Simulation summary

| Formula | Space group | Method | Result |
|---|---|---|---|
| orthorhombic Sc₂GaGe₂ | #71 | r²SCAN | interband ε2 (0.5 eV) 48; interband ε2 (0.75 eV) 33; interband ε2 (1 eV) 27; interband ε2 (1.25 eV) 25; interband ε2 (1.5 eV) 22; interband ε2 (2 eV) 19 |
| monoclinic SrRhBi | #11 | r2SCAN+rVV10 | interband ε2 (0.5 eV) 14; interband ε2 (0.75 eV) 31; interband ε2 (1 eV) 16; interband ε2 (1.25 eV) 15; interband ε2 (1.5 eV) 13; interband ε2 (2 eV) 16 |
| Ta4Nb5Rh | P4/mmm | r²SCAN | interband ε2 (0.5 eV) 114; interband ε2 (0.75 eV) 60; interband ε2 (1 eV) 45; interband ε2 (1.25 eV) 36; interband ε2 (1.5 eV) 27; interband ε2 (2 eV) 18 |
| orthorhombic VIr | #65 | r²SCAN | interband ε2 (0.5 eV) 74; interband ε2 (0.75 eV) 52; interband ε2 (1 eV) 57; interband ε2 (1.25 eV) 41; interband ε2 (1.5 eV) 41; interband ε2 (2 eV) 39 |
| cubic ThAs | #225 | r2SCAN+rVV10 | interband ε2 (3 eV) 6.1; interband ε2 (5 eV) 11 |
| cubic TiCoPtAl | #216 | r²SCAN | interband ε2 (0.5 eV) 0.08; interband ε2 (0.75 eV) 1.3; interband ε2 (1 eV) 17; interband ε2 (1.25 eV) 28; interband ε2 (1.5 eV) 14; interband ε2 (2 eV) 18 |
| orthorhombic VCoNiPt | #47 | r²SCAN | interband ε2 (0.5 eV) 54; interband ε2 (0.75 eV) 39; interband ε2 (1 eV) 33; interband ε2 (1.25 eV) 39; interband ε2 (1.5 eV) 45; interband ε2 (2 eV) 53 |
| Y2Pt2Si3 | Cmcm | r²SCAN | interband ε2 (0.5 eV) 40; interband ε2 (0.75 eV) 21; interband ε2 (1 eV) 19; interband ε2 (1.25 eV) 21; interband ε2 (1.5 eV) 19; interband ε2 (2 eV) 19 |
| Y4GeTe2Se | P2/m | r2SCAN+rVV10 | interband ε2 (0.5 eV) 17; interband ε2 (0.75 eV) 7.4; interband ε2 (1 eV) 4.7; interband ε2 (1.25 eV) 7.7; interband ε2 (1.5 eV) 5.7; interband ε2 (2 eV) 7.3 |
| ScTiN2 | R-3m | r²SCAN | interband ε2 (3 eV) 3.4; interband ε2 (5 eV) 6.8 |
| orthorhombic Ni₅PdP₂ | #71 | r²SCAN | interband ε2 (0.5 eV) 71; interband ε2 (0.75 eV) 48; interband ε2 (1 eV) 30; interband ε2 (1.25 eV) 26; interband ε2 (1.5 eV) 24; interband ε2 (2 eV) 18 |
| tetragonal Nb₃Pd₂ | #139 | r²SCAN | interband ε2 (0.5 eV) 57; interband ε2 (0.75 eV) 55; interband ε2 (1 eV) 51; interband ε2 (1.25 eV) 42; interband ε2 (1.5 eV) 44; interband ε2 (2 eV) 25 |
| Ti6SnBi | Pm-3 | r²SCAN | interband ε2 (3 eV) 13; interband ε2 (5 eV) 7.8 |
| hexagonal InGa₃Sn₃ | #176 | r²SCAN | interband ε2 (0.5 eV) 349; interband ε2 (0.75 eV) 160; interband ε2 (1 eV) 89; interband ε2 (1.25 eV) 56; interband ε2 (1.5 eV) 40; interband ε2 (2 eV) 19 |
| monoclinic Cu₂Ag₃Zn₇ | #10 | r²SCAN | interband ε2 (3 eV) 10; interband ε2 (5 eV) 3.3 |
| orthorhombic Li₂Rh₃B₂ | #55 | r²SCAN | interband ε2 (0.5 eV) 36; interband ε2 (0.75 eV) 24; interband ε2 (1 eV) 25; interband ε2 (1.25 eV) 19; interband ε2 (1.5 eV) 19; interband ε2 (2 eV) 17 |
| hexagonal CaRh₆Ge₃Sb | #187 | r²SCAN | interband ε2 (0.5 eV) 38; interband ε2 (0.75 eV) 33; interband ε2 (1 eV) 35; interband ε2 (1.25 eV) 30; interband ε2 (1.5 eV) 25; interband ε2 (2 eV) 20 |
| tetragonal LaPdPt₂ | #123 | r²SCAN | interband ε2 (3 eV) 17; interband ε2 (5 eV) 13 |
| tetragonal Mg₄HfPt₅ | #123 | r²SCAN | interband ε2 (0.5 eV) 88; interband ε2 (0.75 eV) 64; interband ε2 (1 eV) 33; interband ε2 (1.25 eV) 21; interband ε2 (1.5 eV) 15; interband ε2 (2 eV) 11 |
| monoclinic La₄BiSb₂Se | #10 | r2SCAN+rVV10 | interband ε2 (0.5 eV) 1.2; interband ε2 (0.75 eV) 0.57; interband ε2 (1 eV) 0.56; interband ε2 (1.25 eV) 2.3; interband ε2 (1.5 eV) 5.2; interband ε2 (2 eV) 8.7 |
| trigonal MnCoAs₂ | #164 | r²SCAN | interband ε2 (3 eV) 10; interband ε2 (5 eV) 10 |
| tetragonal Ag₄SbSe₅ | #87 | r²SCAN | interband ε2 (3 eV) 11; interband ε2 (5 eV) 8.0 |
| Sr3Pd3Zn8 | Immm | r²SCAN | interband ε2 (3 eV) 8.2; interband ε2 (5 eV) 3.7 |
| Tb5S7 | C2/m | r²SCAN | interband ε2 (3 eV) 0.52; interband ε2 (5 eV) 7.8 |
| orthorhombic Rh₂GeBi | #26 | r²SCAN | interband ε2 (3 eV) 16; interband ε2 (5 eV) 12 |
| tetragonal Sc₄Mg₃In | #139 | r²SCAN | interband ε2 (3 eV) 8.0; interband ε2 (5 eV) 9.0 |
| hexagonal Hf₃PdAu₂Al₃ | #189 | r²SCAN | interband ε2 (3 eV) 16; interband ε2 (5 eV) 9.4 |
| cubic Ca₃LaAu₄ | #229 | r²SCAN | interband ε2 (0.5 eV) 65; interband ε2 (0.75 eV) 23; interband ε2 (1 eV) 13; interband ε2 (1.25 eV) 7.0; interband ε2 (1.5 eV) 5.6; interband ε2 (2 eV) 7.7 |
| monoclinic Ba₂Pd₆ZnAs | #12 | r²SCAN | interband ε2 (0.5 eV) 18; interband ε2 (0.75 eV) 19; interband ε2 (1 eV) 23; interband ε2 (1.25 eV) 26; interband ε2 (1.5 eV) 20; interband ε2 (2 eV) 19 |
| orthorhombic Ni₂As | #36 | r²SCAN | interband ε2 (0.5 eV) 64; interband ε2 (0.75 eV) 46; interband ε2 (1 eV) 43; interband ε2 (1.25 eV) 41; interband ε2 (1.5 eV) 31; interband ε2 (2 eV) 22 |
| orthorhombic Ca₃Ag₉Al₂ | #71 | r²SCAN | interband ε2 (3 eV) 3.0; interband ε2 (5 eV) 4.7 |
| orthorhombic SrBeAs₂ | #42 | r²SCAN | interband ε2 (3 eV) 6.4; interband ε2 (5 eV) 14 |